Calculated properties

Compound, Space group, Case, Method, Result, observed
Ba2MgBr6, P-3m1, -, DFT (PBE), formation energy -1.96 eV/atom, -
2H-CSi, -, uniaxial strain ε = -1% along [11-20], GW (G₀W₀@PBE), calculated min. direct gap 5.019 eV, "unstrained CSi (3C, F-43m): smallest direct gap 6.0 eV (298 K)"